Simulation summary

cubic Cu-Pd-Ni-Sn compound CuPdNiSn (space group #216) was studied in PW91, where its enthalpy of formation equals -0.2 eV/atom. Within LAK, In5P4As (space group Imm2) (remark: doubtful: it includes the strain energy of another functional's geometry) is found to have an enthalpy of formation of -0.5 eV/atom. hexagonal SiSn (space group #194) was studied in revTPSS (remark: doubtful: it includes the strain energy of another functional's geometry), where its enthalpy of formation equals 0.3 eV/atom. Within GGA-PBEsol, orthorhombic hafnium zirconium vanadium oxide HfZr2VO8 (space group #38) is found to have an enthalpy of formation of -3.2 eV/atom.